Simulation summary

trigonal TaMo2S2Se4 (No. 156) by r2SCAN -> density of states within about 0.2 eV of the Fermi level 0.453 states/eV per atom
monoclinic Pb2ZnO2BrCl (No. 8) by LDA -> hole mass (harmonic mean over directions) 0.863 m_e, shear modulus (Hill average) 20.06 GPa, Young's modulus (Hill average) 52.40 GPa, highest zone-centre vibration of the computed cell 569.5 cm⁻¹, energy of mixing from Pb2ZnO2Br2 and Pb2ZnO2Cl2 in the C2/m structure 2.294 meV/atom, Poisson's ratio (Hill average) 0.306
Ca2InNi2 (Immm) by vdW-DF-cx -> volume 20.3 Å³ per atom
CaPtFeSi2 (I-4m2) by PBEsol -> density of states within about 0.2 eV of the Fermi level 0.430 states/eV per atom, shear modulus (Hill average) 84.20 GPa, Young's modulus (Hill average) 209.0 GPa, elastic constant C11 243.3 GPa, elastic constant C12 93.01 GPa, elastic constant C13 79.31 GPa